reaction cyclo[CCCH2CCHCHCHCH]* → CH2CCHCHCHCHCC* on Al/Cu-terminated θ-CuAl2(101) by RPBE//rev-vdW-DF2 (remark: not checked against measurements) -> Δ_rE for separately adsorbed species 0.42 eV
V_O + H near the interface of m-HfO₂(001) on amorphous SiO₂, distance to interface 2 = 0.8 Å, in m-HfO₂ by HSE (remark: one site in one model; includes a wider rearrangement of the stack; not checked against measurements) -> binding energy (positive if bound) relative to interstitial H 4.7 Å into the monoclinic HfO2 (Fermi level at the CBM of monoclinic HfO2) 0.91 eV
the reaction AlH3(N(CH3)3)* → AlH3* + N(CH3)3* on Al/Ni-terminated NiAl(110) precovered with 1.2 iPr-dad per nm², 1.64 nm² cell, iPr-dad: 1,4-diisopropyl-1,4-diazabutadiene by r2SCAN+rVV10//rev-vdW-DF2 (remark: the same calculation in rev-vdW-DF2 missed its lab check on clean surfaces' barriers; the barrier may be too high, as the path starts above the reactants' lowest state; the clean surface's cell may differ in width; the clean surface's value is doubtful) -> transition-state destabilization relative to the clean surface, both energies referenced to the gas (positive = less stable) 0.16 eV
Si–Si bond rupture on H₂O attack in aqueous medium (silicon represented by the cluster SiH(SiH₃)₂–SiH₃), without additional explicit water molecules, etchant 1 mol L⁻¹, direct path (no adduct) by LC-ωPBE-D3(BJ)/SMD//B3LYP-D4 (remark: this method missed its lab check) -> G(reactant complex) − G(separated reactants) at 25 °C 8.7 kJ mol⁻¹, ΔG(TS) relative to separated reactants (Si–O formation, Si–Si scission, H transfer, 25 °C) 196.9 kJ mol⁻¹, ΔG_PC relative to isolated reactants (T = 25 °C) -22.9 kJ mol⁻¹
gas-phase addition Mo((CH3)3CN)2Cl2 + SiH4 → MoH(SiH3NC(CH3)3)((CH3)3CN)Cl2 by transition-state theory with Eckart tunneling on r2SCAN-D4//ωB97X-D3(BJ) (remark: not checked against measurements; may be far slower at low pressure) -> log₁₀[k_∞(100 °C)/(cm³ molec⁻¹ s⁻¹)] -24.7, log₁₀[k_∞(200 °C)/(cm³ molec⁻¹ s⁻¹)] -22.5, log₁₀[k_∞(300 °C)/(cm³ molec⁻¹ s⁻¹)] -21.1, log₁₀[k_∞(400 °C)/(cm³ molec⁻¹ s⁻¹)] -20.0
(111)-oriented diamond with hydrogen termination (one H per topmost C), band of the torsion of CH3 bonded to N (the higher in wavenumber of 2 such; 3 modes per cell) at the reacting site after the step C-H* + Hf(NMe2)4 → C-Hf(NMe2)3* + HNMe2, lateral cell size 0.9 nm² by r2SCAN+rVV10 (remark: not checked against measurements; the product may have lower forms) -> surface-normal component of the infrared intensity per cell 6.6 km/mol
gas-phase protolysis MoH2(EtCp)2 + HI → MoH(EtCp)2I + H2 by PW6B95-D3(BJ)//ωB97X-D3(BJ) (remark: the same calculation in ωB97M-V missed its lab check on activation energies) -> activation enthalpy at 298 K relative to the separated reactants on the singlet surface 56.3 kJ mol⁻¹
ordered Hf₀.₅Zr₀.₅O₂ (Pc), Sb replacing Hf, μ_tot(q = -2) = 1 μB, μ_tot(q = -3) = 0 μB, q = -3 in a metastable atomic configuration by HISS (remark: one charge is never the lowest (negative U); the same atoms are lower as another defect; such values missed their lab check) -> relaxation energy in charge state -2, from the equilibrium geometry of charge state -3 1.29 eV, S (q = -2, from the q = -3 geometry) 39, effective mode energy in charge state -2, one-dimensional -2/-3 configuration coordinate 28 meV, effective mode energy in charge state -3, one-dimensional -2/-3 configuration coordinate 22 meV
α-cristobalite SiO2(101) with 4.9 single silanols per nm², C atom (in C3H9O2Si; bonded to 3 H and O; one of 2 alike) of the adsorbed product of the step O-H* + SiMe(OMe)3 → O-SiMe(OMe)2* + MeOH, coverage 0.61 per nm² by HSE06 ΔSCF on r2SCAN+rVV10 geometries (remark: not checked against measurements; the product may have lower forms) -> core-level C 1s binding-energy shift (relative to C bonded to 3 H and O in gaseous SiMe(OMe)3) 0.20 eV
zircon-type ZrSiO₄, migration of the Mn interstitial, path: the lowest for long-range travel along one line, charge 0 by r²SCAN (remark: the supercell may bias an open shell's anisotropy; an unconfirmed saddle; not checked against measurements) -> strain derivative of the migration barrier for biaxial strain in the (001) plane (tensile positive) 18 meV/%, (∂E_m/∂ε)_min over orientations, uniaxial stress along [100], tension positive 6 meV/%, max. dE_m/dε over orientations (uniaxial stress ∥ [100], tensile ε > 0) 10 meV/%
Ge(100)-(2×1):H with one H per dimer atom, etch step (*Ge)2(*GeH)GeH + F2(g) → (*Ge)2(*GeH)GeF + HF(g) (F2 replacing H), periodic slab with a lateral area of 1.28 nm² by r2SCAN+rVV10 (remark: this method missed its lab check on barriers; a lower path may exist; for an etchant aimed at that atom, though a free one may go elsewhere; no saddle was found) -> kinetic barrier from the starting point of the reaction pathway 0.00 eV
Zn monomer at a B step, the kind with triangular microfacets, on Zn(0001) by r2SCAN+rVV10 (remark: this method missed its lab check on metal adatoms) -> energy change on adsorbing a free atom at the step's foot (negative if bound) -1.311 eV
tetragonal GeO₂, Sc replacing Ge, global-minimum configuration found for each charge state by DD-r2SCAN (remark: the supercell may bias an open shell's anisotropy; not checked against measurements) -> lowest principal value of the force dipole tensor at defect charge q = 0 (positive when it dilates the crystal) 15.6 eV, second-largest principal component of the elastic dipole tensor for charge state 0 (positive if the defect expands the lattice) 16.2 eV, largest eigenvalue of the defect force-dipole tensor at charge 0 (positive when the defect expands the lattice) 21.8 eV
Al_5 cluster supported on a MoTe₂ monolayer, most stable isomer lying flat on the surface by r2SCAN+rVV10 -> shortest Al-Al distance in the cluster 2.59 Å, shortest distance to a surface Te atom 2.74 Å, sum of the Bader charges of the cluster atoms 1.09 e, net Hirshfeld spin moment of the cluster 0.4 Bohr magnetons, binding energy of the cluster to the surface, relative to the free cluster in the same frozen geometry (positive if bound) 1.93 eV
tetragonal SrTiO₃ (I4/mcm), W replacing Ti, charge state +1, total spin 1/2, approximate point group C1 by PBEsol on HSE06 geometries (remark: some of the distortion may be the host's own) -> spin population summed over all O atoms 0.12 electrons, spin population summed over all Sr atoms 0.03 electrons, spin population summed over all Ti atoms 0.65 electrons, spin population summed over all W atoms 0.20 electrons
wet-etch step in which aqueous OH⁻ breaks the Sn-O bond of the SnO₂ cluster model Sn(OH)F₂-OSn(OH)₃, 1 M etchant, +3 explicit H2O, hydrolytic cleavage by LC-ωPBE-D3(BJ)/SMD//B3LYP-D4 (remark: this method missed its lab check; includes the metal's uptake of water; the metal may hold too few waters; forms with a further bridge, which can be much lower, were left out) -> G(reactant complex) − G(separated reactants) at 25 °C -207.9 kJ mol⁻¹, transition-state Gibbs energy with respect to the separated reactants (Sn–O scission, 25 °C) -151.9 kJ mol⁻¹, ΔG_PC relative to isolated reactants (T = 25 °C) -165.7 kJ mol⁻¹
Nb_4/θ-TaN(0001):NH (1 ML, on the next N sites), most stable configuration found, no reaction with the surface by RPBE (remark: the same calculation in r2SCAN+rVV10 missed its lab check; a larger cell may hold a lower, longer shape; rests on an intact structure that is metastable against reacting with the surface; an idealized termination) -> E_b = [n E_adatom/slab − E_cluster/slab − (n − 1) E_slab]/n 0.03 eV, single-atom removal energy, referenced to an isolated adatom on the surface 1.09 eV, energy per atom relative to the bulk metal 1.95 eV, average energy per atom needed to remove all atoms of the cluster from the surface to vacuum as free atoms 4.44 eV, splitting energy into 2-atom + 2-atom adsorbed clusters 1.09 eV
m-HfO₂, Sc replacing Hf paired with Zr replacing Hf, charge state 0, total spin 1/2, approximate point group C1 by PBEsol on HSE06 geometries -> spin population summed over all Hf atoms -0.04 electrons, spin population summed over all O atoms 1.05 electrons, spin population summed over all Sc atoms -0.01 electrons, spin population summed over all Zr atoms 0.00 electrons
reaction Ru(acac)2(CO)2* → Ru(acac)2(CO)* + CO* on Al-terminated RuAl(100) precovered with 22.3 Ru per nm², 1.61 nm² cell, acac: acetylacetonate by harmonic transition-state theory on RPBE//rev-vdW-DF2 (remark: the program warned about an electronic state; the search may have missed a lower arrangement of the layer; may be too fast, as any rise to the separated fragments isn't counted) -> log10(k_f/s⁻¹) at 200 °C 1.0, log10(k_f/s⁻¹) at 300 °C 3.3, log10(k_f/s⁻¹) at 400 °C 4.9, log10 γ at 300 °C, γ = reaction probability per gas-surface collision -4.0
wurtzite GaN, Cd replacing Ga paired with Mg replacing Ga, charge 0, spin 1, about Cs symmetry, nucleus: Ga with 4 N at 1.92 to 1.95 Å, 3.82 Å from the atom with the most spin, mean of 2 alike by PBEsol on HSE06 geometries (remark: the isotropic part lacks core polarization) -> Fermi contact term for ⁶⁹Ga -12.6 MHz, Ga-69 dipolar hyperfine constant A_dip (A∥ = A_iso + 2A_dip) 1.02 MHz
gaseous AlC3H8N, the monomer of Al6(C3H7N)6H6 (C3H7N has SMILES CC(C)[N-2]), of the crystal in space group P1̄, Z = 4 (primitive cell) by rev-vdW-DF2 -> molecular dipole moment 1.34 D
amorphous In-Ga-Zn oxide (In:Ga:Zn = 1:4:1), O atom (bonded to 3 Ga; 2.82 Å from the defect) at an O vacancy (charge 0; the missing O was bonded to 2 Ga and 1 Zn; nearest metals Ga at 1.5 Å, Ga at 1.6 Å, Zn at 2.7 Å, Ga at 3.0 Å and Ga at 3.5 Å) by r²SCAN (remark: not checked against measurements; a learned potential made the glass; with the core hole its sign may differ) -> O 1s binding energy shift in the initial-state approximation, relative to the O mean in the pristine film 0.53 eV, ΔE_B(O 1s, initial state) with respect to the same site in the defect-free cell 0.09 eV
amorphous InGaZnO_x (In/Ga/Zn molar ratio 4/1/1), O atom (bonded to 3 In and 1 Zn; 3.39 Å from the defect) at interstitial H (charge +1; as a hydroxyl; nearest metals In at 2.5 Å, In at 2.6 Å, In at 2.6 Å, In at 2.7 Å and Ga at 2.8 Å) by HSE06 on r2SCAN geometries (remark: such values missed their lab check; a learned potential made the glass) -> oxygen-17 quadrupolar coupling C_Q 1.86 MHz
Si-on-C substitution near the SiO₂/4H-SiC interface in polar-face model 3, SiO₂ on C-face 4H-SiC(0001̄), interface 2, 5.8 Å deep in the 4H-SiC, site with 4 Si neighbours by r²SCAN (remark: one site in one model; one charge is only metastable; the same calculation in HSE06 missed its lab check) -> +2/+1 CTL referenced to the 4H-SiC VBM -0.30 eV